amorphous indium zinc oxide with an atomic In:Zn ratio of 1:2, O atom (bonded to 4 Zn; 2.78 Å from the defect) at an O vacancy holding two H (charge 0; as two H on metals; the missing O was bonded to 2 In and 2 Zn; nearest metals Zn at 1.9 Å, In at 2.1 Å, In at 2.2 Å, Zn at 3.0 Å and Zn at 3.3 Å) by r2SCAN (remark: not checked against measurements; a learned potential made the glass; with the core hole its sign may differ) -> initial-state O 1s core-level shift (CLS) from the mean O binding energy in the defect-free film 0.19 eV, initial-state O 1s core-level binding energy shift relative to the same atom in the defect-free structure -0.20 eV